Relaxed structures from a DFT study of these cases:
- Pd in place of one Co atom in the top plane of the ferromagnetic Co(0001) surface
- Pd in place of one Co atom 1.9 Å below the ferromagnetic Co(0001) surface
- Pd in place of one Co atom 4.0 Å below the ferromagnetic Co(0001) surface

They can include metastable forms, forms that only their symmetry keeps from distorting, and reference structures, such as a clean host or a free molecule. Many lattices were held, and may come from another functional. Learned potentials proposed many of the starting structures, and made any amorphous part.

A slab (53 Co and 1 Pd atoms, net moment 84 μB), relaxed in rev-vdW-DF2 with the first 18 atoms held:
54
Lattice="7.4199 0 0 -3.7099 6.4258 0 0 0 23.5" pbc="T T F"
Co 0 1.428 5.5
Co 2.473 1.428 5.5
Co 4.947 1.428 5.5
Co -1.237 3.57 5.5
Co 1.237 3.57 5.5
Co 3.71 3.57 5.5
Co -2.473 5.712 5.5
Co 0 5.712 5.5
Co 2.473 5.712 5.5
Co 1.237 0.714 7.497
Co 3.71 0.714 7.497
Co 6.183 0.714 7.497
Co 0 2.856 7.497
Co 2.473 2.856 7.497
Co 4.947 2.856 7.497
Co -1.237 4.998 7.497
Co 1.237 4.998 7.497
Co 3.71 4.998 7.497
Co 0.002 1.429 9.515
Co 2.474 1.427 9.511
Co 4.944 1.429 9.515
Co -1.236 3.57 9.513
Co 1.236 3.57 9.511
Co 3.711 3.57 9.511
Co -2.473 5.712 9.513
Co 0 5.712 9.513
Co 2.473 5.709 9.515
Co 1.236 0.71 11.495
Co 3.711 0.71 11.495
Co 6.184 0.714 11.479
Co -0.003 2.857 11.495
Co 2.473 2.856 11.482
Co 4.95 2.857 11.495
Co -1.236 4.998 11.489
Co 1.234 5 11.495
Co 3.713 5 11.495
Co -0.001 1.427 13.499
Co 2.474 1.428 13.507
Co 4.949 1.427 13.498
Co -1.236 3.567 13.523
Co 1.237 3.569 13.508
Co 3.71 3.569 13.507
Co -2.475 5.713 13.524
Co 0.003 5.713 13.524
Co 2.474 5.713 13.499
Co 6.184 0.713 15.446
Co 2.474 2.855 15.444
Co 1.215 0.751 15.456
Co 3.733 0.751 15.455
Co 0.022 2.817 15.456
Co 4.926 2.818 15.455
Co 1.281 4.998 15.455
Co 3.667 4.998 15.456
Pd -1.236 4.997 15.709

A slab (53 Co and 1 Pd atoms, net moment 84.1 μB), relaxed in rev-vdW-DF2 with the first 18 atoms held:
54
Lattice="7.4199 0 0 -3.7099 6.4258 0 0 0 23.5" pbc="T T F"
Co 0 1.428 5.5
Co 2.473 1.428 5.5
Co 4.947 1.428 5.5
Co -1.237 3.57 5.5
Co 1.237 3.57 5.5
Co 3.71 3.57 5.5
Co -2.473 5.712 5.5
Co 0 5.712 5.5
Co 2.473 5.712 5.5
Co 1.237 0.714 7.497
Co 3.71 0.714 7.497
Co 6.183 0.714 7.497
Co 0 2.856 7.497
Co 2.473 2.856 7.497
Co 4.947 2.856 7.497
Co -1.237 4.998 7.497
Co 1.237 4.998 7.497
Co 3.71 4.998 7.497
Co 0 1.428 9.503
Co 2.477 1.43 9.516
Co 4.943 1.43 9.516
Co -1.24 3.572 9.516
Co 1.24 3.572 9.516
Co 3.71 3.57 9.523
Co -2.474 5.708 9.516
Co 0 5.712 9.515
Co 2.474 5.708 9.516
Co 1.259 0.701 11.463
Co 3.71 0.713 11.496
Co 6.161 0.701 11.463
Co 0 2.881 11.464
Co 2.473 2.855 11.506
Co 4.947 2.855 11.506
Co -1.236 4.998 11.496
Co 1.236 4.998 11.496
Co 3.71 4.998 11.506
Pd 0 1.427 13.523
Co 2.515 1.419 13.543
Co 4.905 1.419 13.543
Co -1.25 3.609 13.543
Co 1.25 3.609 13.543
Co 3.71 3.569 13.527
Co -2.445 5.679 13.543
Co 0 5.711 13.543
Co 2.445 5.679 13.543
Co 1.274 0.692 15.547
Co 3.71 0.707 15.512
Co 6.146 0.691 15.547
Co 0 2.899 15.547
Co 2.478 2.858 15.486
Co 4.942 2.858 15.486
Co -1.231 5 15.511
Co 1.231 5 15.511
Co 3.71 4.991 15.486

A slab (53 Co and 1 Pd atoms, net moment 84.1 μB), relaxed in rev-vdW-DF2 with the first 18 atoms held:
54
Lattice="7.4199 0 0 -3.7099 6.4258 0 0 0 23.5" pbc="T T F"
Co 0 1.428 5.5
Co 2.473 1.428 5.5
Co 4.947 1.428 5.5
Co -1.237 3.57 5.5
Co 1.237 3.57 5.5
Co 3.71 3.57 5.5
Co -2.473 5.712 5.5
Co 0 5.712 5.5
Co 2.473 5.712 5.5
Co 1.237 0.714 7.497
Co 3.71 0.714 7.497
Co 6.183 0.714 7.497
Co 0 2.856 7.497
Co 2.473 2.856 7.497
Co 4.947 2.856 7.497
Co -1.237 4.998 7.497
Co 1.237 4.998 7.497
Co 3.71 4.998 7.497
Co -0.001 1.428 9.518
Co 2.473 1.43 9.528
Co 4.947 1.428 9.518
Co -1.237 3.543 9.486
Co 1.239 3.569 9.528
Co 3.708 3.569 9.528
Co -2.497 5.725 9.486
Co 0.023 5.725 9.486
Co 2.473 5.713 9.518
Co 1.21 0.744 11.514
Co 3.737 0.744 11.514
Co 6.183 0.714 11.514
Co 0.013 2.818 11.514
Co 4.934 2.818 11.514
Co 2.473 2.856 11.514
Pd -1.236 4.998 11.538
Co 1.276 5.006 11.514
Co 3.671 5.006 11.514
Co 2.473 1.426 13.548
Co 1.235 3.571 13.548
Co 3.711 3.571 13.548
Co -0.001 1.427 13.564
Co 4.948 1.427 13.564
Co -1.237 3.541 13.599
Co -2.498 5.726 13.599
Co 0.025 5.726 13.599
Co 2.474 5.714 13.564
Co 1.238 0.72 15.511
Co 3.708 0.72 15.512
Co 6.183 0.714 15.511
Co 0.006 2.855 15.511
Co 2.473 2.856 15.486
Co 4.941 2.855 15.512
Co -1.237 4.998 15.525
Co 1.241 4.993 15.511
Co 3.706 4.994 15.511
